Computed values

a-InGaZnO4 (low density, 5.24 g/cc), O atom (bonded to 2 Ga and 1 Zn; 2.82 Å from the defect) at an O vacancy holding one H (charge +1; as H on metal; the missing O was bonded to 2 Ga and 1 Zn; nearest metals Ga at 1.9 Å, Zn at 2.7 Å, Ga at 3.1 Å, Zn at 3.2 Å and Ga at 3.3 Å)
functional: LAK on r2SCAN geometries
remark: such values missed their lab check; a learned potential made the glass
¹⁷O quadrupolar coupling constant C_Q: -4.42 MHz